Calculated properties

r2SCAN+rVV10 gives a free-standing (001) slab of polar orthorhombic (Pca21) Hf0.5Zr0.5O2 with 6 cation layers (polar along c, alternating Hf/Zr cation planes, 26 Å² surface cell with 2 H2O added per face, faces named after the polarization direction as cut) (remark: not checked against measurements; the film left that phase as it relaxed, and what it became depends on the search) a mean d(M–O_3c) at the P⁺ surface of 2.09 Å and a mean Bader charge of 3-coordinate oxygen at the positively polarised face of -1.30 e.